Simulation summary

N₂S₃Cl₂ in P2₁ / PBE+D3 / atomic volume 22.1 Å^3/atom
Hf₂ReFe in Fm3̄m / DFT (r2SCAN) / magnetization M 0.00 Bohr magnetons per atom